## elementary step CH3C(CH)CH2* + O* → CH3C(CH)CH* + OH* on Mo(321)
RPBE//rev-vdW-DF2 results
ETS − EIS, with the reactants adsorbed separately as the initial state: 1.31 eV

## elementary step RuCl2(CO)3* + O* → RuCl2(CO)2* + CO2* on Ru(0001)
rev-vdW-DF2 results
remark: this method missed its lab check; the saddle is only one stage's, and another may be higher; DFT didn't follow the whole path; further bonds break past the saddle
ETS − EIS, with the reactants adsorbed separately as the initial state: 1.67 eV

## surface reaction between Al(CH3)3Cl* and Rh(CO)2* giving Al(CH3)2Cl* and Rh(CH3)(CO)2* on rhodium (111)
RPBE//rev-vdW-DF2 results
remark: a pose with a barely broken bond is lower; the barrier may be too low, as DFT didn't follow the whole path; only an estimate, as no saddle converged
ETS − EIS, with the reactants adsorbed separately as the initial state: 0.32 eV

## elementary step Ir(CH2CHCH2)* + O* → Ir(CH2CCH2)* + OH* on Ir(211)
RPBE//rev-vdW-DF2 results
ETS − EIS, with the reactants adsorbed separately as the initial state: 2.01 eV